DFT results

Formula, Symmetry, System, Theory, Remark, Result
vanadium aluminum carbide, P6₃/mmc, "vacancy-mediated migration of lithium, on Al's site, paired with a vacancy of Al", PBEsol on r2SCAN geometries, the same calculation in r2SCAN missed its lab check; diffusion in real samples may be far faster, "diffusion activation energy at the equilibrium vacancy concentration, bulk Al reference 3.90 eV"
Au, Fm-3m, "Ag migration by the vacancy mechanism, on Au's site, paired with a vacancy of Au", r2SCAN, this method missed its lab check on differences between solutes, diffusion activation energy at the equilibrium vacancy concentration 0.98 eV; diffusion activation energy at constant vacancy concentration 0.55 eV
zirconium disilicide, Cmcm, "vacancy-mediated migration of niobium, on Zr's site, paired with a vacancy of Zr, axes c < a < b, rich limits set by the pure elements or spontaneous vacancies, ignoring other compounds", r2SCAN, this method missed its lab check; diffusion in real samples may be far faster, activation energy for diffusion including vacancy formation in the zirconium-rich limit 8.27 eV; activation energy for diffusion including vacancy formation in the silicon-rich limit 6.68 eV
purple plague, Fm-3m, "vacancy-mediated migration of manganese, on Al's site, paired with a vacancy of Al, rich limits set by the pure elements or spontaneous vacancies, ignoring other compounds", r2SCAN, this method missed its lab check; diffusion in real samples may be far faster, activation energy for diffusion including vacancy formation in the gold-rich limit 2.22 eV; activation energy for diffusion including vacancy formation in the aluminum-rich limit 2.95 eV
pentatitanium trisilicide, P6₃/mcm, "vacancy-mediated migration of chromium, on Ti's site, paired with a vacancy of Ti, rich limits set by the pure elements or spontaneous vacancies, ignoring other compounds", r2SCAN, this method missed its lab check; diffusion in real samples may be far faster, activation energy for diffusion including vacancy formation in the titanium-rich limit 5.95 eV; activation energy for diffusion including vacancy formation in the silicon-rich limit 4.64 eV
Al₃Ni₂, P-3m1, "vacancy-mediated migration of manganese, on Al's site, paired with a vacancy of Al, rich limits set by the pure elements or spontaneous vacancies, ignoring other compounds", PBEsol on r2SCAN geometries, the same calculation in r2SCAN missed its lab check; an upper bound; diffusion in real samples may be far faster, activation energy for diffusion including vacancy formation in the nickel-rich limit 2.79 eV; activation energy for diffusion including vacancy formation in the aluminum-rich limit 3.82 eV
AlSc, Pm-3m, "vacancy-mediated migration of copper, on Al's site, paired with a vacancy of Al, rich limits set by the pure elements or spontaneous vacancies, ignoring other compounds", PBEsol on r2SCAN geometries, "the same calculation in r2SCAN missed its lab check; the whole cell distorts, so it may depend on the cell's size; diffusion in real samples may be far faster", activation energy for diffusion including vacancy formation in the scandium-rich limit 3.22 eV; activation energy for diffusion including vacancy formation in the aluminum-rich limit 4.15 eV
rhodium aluminide, Pm-3m, "vacancy-mediated migration of magnesium, on Al's site, paired with a vacancy of Al, rich limits set by the pure elements or spontaneous vacancies, ignoring other compounds", RPBE on r2SCAN geometries, the same calculation in r2SCAN missed its lab check; diffusion in real samples may be far faster, activation energy for diffusion including vacancy formation in the rhodium-rich limit 2.03 eV; activation energy for diffusion including vacancy formation in the aluminum-rich limit 3.62 eV
diniobium nitride, P-31m, "vacancy-mediated migration of titanium, on Nb's site, paired with a vacancy of Nb, rich limits set by the pure elements or spontaneous vacancies, ignoring other compounds", PBEsol on r2SCAN geometries, the same calculation in r2SCAN missed its lab check; diffusion in real samples may be far faster, activation energy for diffusion including vacancy formation in the niobium-rich limit 6.37 eV; activation energy for diffusion including vacancy formation in the nitrogen-rich limit 4.76 eV
cobalt disilicide, Fm-3m, "vacancy-mediated migration of scandium, starting from Sc on Co's site and a vacancy of Co, whose lowest pair has Sc moved to Si's site, rich limits set by the pure elements or spontaneous vacancies, ignoring other compounds", PBEsol on r2SCAN geometries, the same calculation in r2SCAN missed its lab check; diffusion in real samples may be far faster, activation energy for diffusion including vacancy formation in the cobalt-rich limit 3.10 eV; activation energy for diffusion including vacancy formation in the silicon-rich limit 1.37 eV
titanium disilicide, Cmcm, "vacancy-mediated migration of silver, on Ti's site, paired with a vacancy of Ti, axes a < c < b, rich limits set by the pure elements or spontaneous vacancies, ignoring other compounds", r2SCAN, this method missed its lab check; an upper bound; diffusion in real samples may be far faster, activation energy for diffusion including vacancy formation in the titanium-rich limit 6.86 eV; activation energy for diffusion including vacancy formation in the silicon-rich limit 5.45 eV
dimolybdenum carbide, Pbcn, "vacancy-mediated migration of silicon, on Mo's site, paired with a vacancy of Mo, axes a < c < b, rich limits set by the pure elements or spontaneous vacancies, ignoring other compounds", PBEsol on r2SCAN geometries, the same calculation in r2SCAN missed its lab check; diffusion in real samples may be far faster, activation energy for diffusion including vacancy formation in the molybdenum-rich limit 5.27 eV; activation energy for diffusion including vacancy formation in the carbon-rich limit 4.97 eV
Cu, Fm-3m, "La migration by the vacancy mechanism, on Cu's site, paired with a vacancy of Cu", RPBE on r2SCAN geometries, the same calculation in r2SCAN missed its lab check on differences between solutes, diffusion activation energy at the equilibrium vacancy concentration 0.93 eV; diffusion activation energy at constant vacancy concentration -0.03 eV
molybdenum monocarbide, P-6m2, "vacancy-mediated migration of osmium, on Mo's site, paired with a vacancy of Mo, rich limits set by the pure elements or spontaneous vacancies, ignoring other compounds", PBEsol on r2SCAN geometries, the same calculation in r2SCAN missed its lab check; diffusion in real samples may be far faster, activation energy for diffusion including vacancy formation in the molybdenum-rich limit 9.55 eV; activation energy for diffusion including vacancy formation in the carbon-rich limit 9.10 eV
molybdenum phosphide, P-6m2, "vacancy-mediated migration of vanadium, on Mo's site, paired with a vacancy of Mo, rich limits set by the pure elements or spontaneous vacancies, ignoring other compounds", RPBE on r2SCAN geometries, the same calculation in r2SCAN missed its lab check; diffusion in real samples may be far faster, activation energy for diffusion including vacancy formation in the molybdenum-rich limit 5.88 eV; activation energy for diffusion including vacancy formation in the phosphorus-rich limit 4.63 eV
Ti2AlC, P63/mmc, "Ni migration by the vacancy mechanism, on Al's site, paired with a vacancy of Al", optB86b-vdW on r2SCAN geometries, the same calculation in r2SCAN missed its lab check; a lower path may be missing; diffusion in real samples may be far faster, "diffusion activation energy at the equilibrium vacancy concentration, bulk Al reference 3.66 eV"
palladium silicide, P-62m, "vacancy-mediated migration of tungsten, on Pd's site, paired with a vacancy of Pd, rich limits set by the pure elements or spontaneous vacancies, ignoring other compounds", optB86b-vdW on r2SCAN geometries, the same calculation in r2SCAN missed its lab check; diffusion in real samples may be far faster, activation energy for diffusion including vacancy formation in the palladium-rich limit 2.96 eV; activation energy for diffusion including vacancy formation in the silicon-rich limit 1.95 eV
silver, Fm-3m, "vacancy-mediated migration of tungsten, on Ag's site, paired with a vacancy of Ag", PBEsol on r2SCAN geometries, the same calculation in r2SCAN missed its lab check on differences between solutes, diffusion activation energy at the equilibrium vacancy concentration 2.40 eV; diffusion activation energy at constant vacancy concentration 1.41 eV
tantalum hemicarbide, P-3m1, "vacancy-mediated migration of cadmium, on Ta's site, paired with a vacancy of Ta, rich limits set by the pure elements or spontaneous vacancies, ignoring other compounds", PBEsol on r2SCAN geometries, the same calculation in r2SCAN missed its lab check; diffusion in real samples may be far faster, activation energy for diffusion including vacancy formation in the tantalum-rich limit 8.50 eV; activation energy for diffusion including vacancy formation in the carbon-rich limit 7.50 eV
NbSi2, P6222, "Mn migration by the vacancy mechanism, on Nb's site, paired with a vacancy of Nb, rich limits set by the pure elements or spontaneous vacancies, ignoring other compounds", r2SCAN, this method missed its lab check; an upper bound; a lower path may be missing; diffusion in real samples may be far faster, activation energy for diffusion including vacancy formation in the niobium-rich limit 8.53 eV; activation energy for diffusion including vacancy formation in the silicon-rich limit 6.92 eV
niobium trialuminide, I4/mmm, "vacancy-mediated migration of platinum, on Al's site, paired with a vacancy of Al, rich limits set by the pure elements or spontaneous vacancies, ignoring other compounds", optB86b-vdW on r2SCAN geometries, the same calculation in r2SCAN missed its lab check; diffusion in real samples may be far faster, activation energy for diffusion including vacancy formation in the niobium-rich limit 3.89 eV; activation energy for diffusion including vacancy formation in the aluminum-rich limit 4.45 eV
NbN, P-6m2, "Zr migration by the vacancy mechanism, on Nb's site, paired with a vacancy of Nb, rich limits set by the pure elements or spontaneous vacancies, ignoring other compounds", PBEsol on r2SCAN geometries, the same calculation in r2SCAN missed its lab check; diffusion in real samples may be far faster, activation energy for diffusion including vacancy formation in the niobium-rich limit 6.48 eV; activation energy for diffusion including vacancy formation in the nitrogen-rich limit 3.82 eV
titanium carbide, Fm-3m, "vacancy-mediated migration of beryllium, on C's site, paired with a vacancy of C, rich limits set by the pure elements or spontaneous vacancies, ignoring other compounds", RPBE on r2SCAN geometries, the same calculation in r2SCAN missed its lab check; diffusion in real samples may be far faster, activation energy for diffusion including vacancy formation in the titanium-rich limit 1.72 eV; activation energy for diffusion including vacancy formation in the carbon-rich limit 2.22 eV
molybdenum disilicide, I4/mmm, "vacancy-mediated migration of rhenium, on Mo's site, paired with a vacancy of Mo, rich limits set by the pure elements or spontaneous vacancies, ignoring other compounds", RPBE on r2SCAN geometries, the same calculation in r2SCAN missed its lab check; may not be converged with the cell's size; a structure wasn't relaxed in its final electronic state; an upper bound; diffusion in real samples may be far faster, activation energy for diffusion including vacancy formation in the molybdenum-rich limit 9.42 eV; activation energy for diffusion including vacancy formation in the silicon-rich limit 8.04 eV